Compound & Symmetry & Theory & Result \\
\hline
C17H14CoN2O4 & No. 2 & r²SCAN+rVV10 & B/G 2.96; longitudinal speed of sound 4.00 km s⁻¹; v_t 1.93 km s⁻¹; average elastic wave velocity v_m 2.17 km s⁻¹; T_D 311 K; κ_ph,min 1.0 W m-1 K-1 \\
Mg3Cu2 & No. 164 & r2SCAN & occupation n_3d per Cu atom 9.9; occupied Cu 3d band centre relative to E_F -3.14 eV \\
EuAcCl4 & No. 15 & r²SCAN+rVV10 & Eu spin moment magnitude (with SOC) 6.89 μB; net μ_spin (SOC) 7.14 μB per formula unit \\
Mg3Ag2In3 & No. 155 & r2SCAN & lightness (L*) 91; a* -1; yellowness (b*) -2; chroma (C*_ab) 2 \\
DyIrSi & No. 62 & r2SCAN & DOS at E_F 0.34 per eV per atom \\
W2RhIr & No. 47 & r2SCAN & reflectivity (450 nm) 59 %; reflectivity (550 nm) 62 %; reflectivity (633 nm) 59 %; reflectivity (650 nm) 59 % \\
Pd4Au3Zn2 & No. 12 & r2SCAN & ε_1 at 633 nm -7.0; imaginary part of the dielectric constant at a wavelength of 633 nm 16 \\
GdBiCu2O2S2 & No. 99 & r2SCAN & principal EFG component V_zz at the Gd site 7.08 ×10²¹ V/m²; Gd-site field-gradient asymmetry parameter 0.00; unsigned quadrupole coupling constant (QCC) of Gd 218 MHz; maximum gadolinium nuclear quadrupole resonance (NQR) frequency 109 MHz; principal EFG component V_zz at the Bi site -17.1 ×10²¹ V/m²; Bi-site field-gradient asymmetry parameter 0.00 \\